Simulation summary

- RhScF6 [R-3, no. 148], valence-band holes: r2SCAN + spin-orbit coupling (remark: The holes are so heavy that they may hop rather than move in bands, which the calculation assumes) highest power factor over relaxation time (300 K) 6.6 ×10¹⁰ W/(m K² s), highest power factor over relaxation time (600 K) 6.1 ×10¹⁰ W/(m K² s), highest power factor over relaxation time (900 K) 6.0 ×10¹⁰ W/(m K² s)